DFT results

Crystal	Symmetry	Functional	Result
monoclinic Zn3AsI3	Pm, No. 6	r²SCAN+rVV10	calculated direct gap Eg^dir 2.02 eV; calculated band gap with SOC 1.94 eV
monoclinic BaAg2GeSe2S2	C2, No. 5	r²SCAN+rVV10	B/G 2.51; longitudinal sound velocity 3.54 km/s; transverse sound velocity 1.80 km/s; average sound velocity 2.02 km/s; ΘD 206 K; amorphous limit of the lattice thermal conductivity 0.47 W m⁻¹ K⁻¹